Simulation summary

Formula	Symmetry	System	Method	Remark	Isotropic ¹⁷O hyperfine coupling a [MHz]	Axial ¹⁷O hyperfine coupling b (A∥ = a + 2b) [MHz]	Quadrupole coupling eQVzz/h of ¹⁷O [MHz]	Net spin on the atom (in its Voronoi cell) [electrons]
monoclinic HfO2	P21/c	Pb on Hf's site, charge -1, spin 1/2, about C1 symmetry, nucleus: O with 2 Hf at 2.02 to 2.04 Å and 1 Pb at 2.29 Å, 2.29 Å from the atom with the most spin	PBEsol on HSE06 geometries	this charge is never the stable one	-17.6	-9.64	1.03	0.064